Simulation summary

SevenNet-l3i5 (machine-learned potential) predicts that As2CuIn3S2 (P-4m2) (in the unit cell of CuIn3P2S2) has a wavenumber of the lowest-lying optical phonon at the Brillouin zone centre (negative if imaginary) of 42.96 cm⁻¹.
DFT-r2SCAN gives Mg3O8SiZn3 (C2/m) a wavenumber of the lowest-lying optical phonon at the Brillouin zone centre (negative if imaginary) of 93.92 cm⁻¹, an ε_∞ (isotropic average) of 3.443 and a static refractive index n(0) averaged over directions of 1.856.
vdW-DF-cx predicts that CuAu-ordered AlCuSe2 has a wavenumber of the lowest-lying optical phonon at the Brillouin zone centre (negative if imaginary) of 65.95 cm⁻¹.
DFT-r2SCAN predicts that MgO4Ru (Pnc2) (+1.6% (001) biaxial strain, out-of-plane dimension fixed) has a wavenumber of the lowest-lying optical phonon at the Brillouin zone centre (negative if imaginary) of 126.0 cm⁻¹.
r2SCAN+D3(BJ) predicts that O2Zr (R-3m) has a wavenumber of the lowest-lying optical phonon at the Brillouin zone centre (negative if imaginary) of 118.5 cm⁻¹.
DFT-PBEsol gives CaAuAl6 (P4/mmm) a wavenumber of the lowest-lying optical phonon at the Brillouin zone centre (negative if imaginary) of 88.52 cm⁻¹, a basal-plane ρ_e-ph at 300 K of 10.38 μΩ cm, a ρ_c (phonon-limited, 300 K) of 18.10 μΩ cm, an electron-phonon interaction constant lambda of 0.194 and a conduction-electron mean free path at 300 K of 22.87 nm.
DFT-r2SCAN gives Ba2Br2CN2 (C2/m) (biaxially strained by -0.5% in the (001) plane) a wavenumber of the lowest-lying optical phonon at the Brillouin zone centre (negative if imaginary) of 61.44 cm⁻¹, an ε_∞ (isotropic average) of 3.188 and a static refractive index n(0) averaged over directions of 1.786.
PET-OMat-S (machine-learned potential) gives C2Mn3Sn2V (P3m1) a wavenumber of the lowest-lying optical phonon at the Brillouin zone centre (negative if imaginary) of 61.96 cm⁻¹.
DFT-PBEsol predicts that Cu2Sb-type AlGeMn (ε = +2% along [001], all other strain components zero) has a wavenumber of the lowest-lying optical phonon at the Brillouin zone centre (negative if imaginary) of 122.6 cm⁻¹.
DFT-r2SCAN predicts that Ba2Cd2Au4ZnCu (C222) (on the lattice of Ba2Cd2Au4ZnAg) has a wavenumber of the lowest-lying optical phonon at the Brillouin zone centre (negative if imaginary) of 15.04 cm⁻¹.
DFT-HSE06 predicts that Zr2Se (P63/mmc) (+1.5% biaxial strain in the (11-20) plane, other dimensions held) has a wavenumber of the lowest-lying optical phonon at the Brillouin zone centre (negative if imaginary) of 84.04 cm⁻¹.
PET-OMat-S (machine-learned potential) gives ordered ZnIn0.5Al1.5O4 (R-3m) a wavenumber of the lowest-lying optical phonon at the Brillouin zone centre (negative if imaginary) of 134.0 cm⁻¹, a lattice thermal conductivity (κ_xx + κ_yy + κ_zz)/3 at 300 K of 13.31 W m-1 K-1, a phonon thermal conductivity κ_ph in the plane normal to c at 300 K of 11.15 W m-1 K-1, a lattice thermal conductivity in the c direction at 300 K of 17.62 W m-1 K-1 and an average lattice thermal conductivity of the isotopically pure crystal at 300 K of 13.48 W m-1 K-1.
Stillinger-Weber (force field) predicts that ordered Hg0.2Zn0.8Te (I-4m2) (shear strain of +1.2% between the [100] and [001] directions) has a wavenumber of the lowest-lying optical phonon at the Brillouin zone centre (negative if imaginary) of 36.14 cm⁻¹.
MACE-MPA-0 (machine-learned potential) predicts that Mo3Ta5 (P4/mmm) has a wavenumber of the lowest-lying optical phonon at the Brillouin zone centre (negative if imaginary) of 47.53 cm⁻¹.
DFT-r2SCAN predicts that KS3Sn (P-1) (biaxially strained by -4.5% in the (001) plane) has a wavenumber of the lowest-lying optical phonon at the Brillouin zone centre (negative if imaginary) of 64.78 cm⁻¹.
r2SCAN+rVV10 predicts that ordered PtS0.5SeTe0.5 (P3m1) has a wavenumber of the lowest-lying optical phonon at the Brillouin zone centre (negative if imaginary) of 31.98 cm⁻¹.
DFT-PBEsol gives TaZrMn4 (F-43m) a wavenumber of the lowest-lying optical phonon at the Brillouin zone centre (negative if imaginary) of 130.2 cm⁻¹.
DFT-PBEsol predicts that AgCaCuSi2 (I-4m2) has a wavenumber of the lowest-lying optical phonon at the Brillouin zone centre (negative if imaginary) of 105.8 cm⁻¹.
SevenNet-0+D3(BJ) (machine-learned potential) gives Sc2YAl2N5 (R3m) a wavenumber of the lowest-lying optical phonon at the Brillouin zone centre (negative if imaginary) of 110.5 cm⁻¹.
DFT-PBEsol predicts that Al2MgPt2Y (P-3m1) has a wavenumber of the lowest-lying optical phonon at the Brillouin zone centre (negative if imaginary) of 79.16 cm⁻¹.
MACE-MPA-0 (machine-learned potential) gives As2In4NP (Cm) a wavenumber of the lowest-lying optical phonon at the Brillouin zone centre (negative if imaginary) of 46.11 cm⁻¹.
DFT-r2SCAN gives Ta4MoW5 (P4/mmm) a wavenumber of the lowest-lying optical phonon at the Brillouin zone centre (negative if imaginary) of 47.27 cm⁻¹.
HSE06+D3 predicts that AgAuN4Te2 (P-1) (ε = +1.5% along [010], all other strain components zero) has a wavenumber of the lowest-lying optical phonon at the Brillouin zone centre (negative if imaginary) of 30.93 cm⁻¹.
PET-OMat-S (machine-learned potential) predicts that MgS6Sr5 (C2/m) has a wavenumber of the lowest-lying optical phonon at the Brillouin zone centre (negative if imaginary) of 80.17 cm⁻¹.
HSEsol predicts that FK3O4 (I4/mmm) has a wavenumber of the lowest-lying optical phonon at the Brillouin zone centre (negative if imaginary) of -99.98 cm⁻¹.
DFT-HSE06 predicts that GaO2V (R-3m) (remark: doubtful: the cells may be in different spin or electronic states, so their differences needn't come from the stated change) has a wavenumber of the lowest-lying optical phonon at the Brillouin zone centre (negative if imaginary) of 62.88 cm⁻¹.
DFT-PBEsol predicts that In2O7Si2 (P2_1/c) has a wavenumber of the lowest-lying optical phonon at the Brillouin zone centre (negative if imaginary) of 68.40 cm⁻¹, an ε_∞ (isotropic average) of 3.544 and a static refractive index n(0) averaged over directions of 1.883.
DFT-r2SCAN predicts that ordered Mg0.25Hg0.125Zn0.625Se (P3m1) (uniaxial strain ε = +3% along [11-20]) has a wavenumber of the lowest-lying optical phonon at the Brillouin zone centre (negative if imaginary) of 17.36 cm⁻¹.
DFT-PBEsol predicts that Co2VZn (P4/mmm) has a wavenumber of the lowest-lying optical phonon at the Brillouin zone centre (negative if imaginary) of 177.8 cm⁻¹.
DFT-PBEsol predicts that NbWV4 (F-43m) (on the lattice of MnWV4) has a wavenumber of the lowest-lying optical phonon at the Brillouin zone centre (negative if imaginary) of 184.5 cm⁻¹.
DFT-PBEsol gives MoPdZr4 (P4/mmm) a wavenumber of the lowest-lying optical phonon at the Brillouin zone centre (negative if imaginary) of 50.87 cm⁻¹.
DFT-r2SCAN gives Ga2Na2O2SSe (Pm) (biaxially strained by -2% in the (001) plane) a wavenumber of the lowest-lying optical phonon at the Brillouin zone centre (negative if imaginary) of 75.91 cm⁻¹, an ε_∞ (isotropic average) of 3.715 and a static refractive index n(0) averaged over directions of 1.927.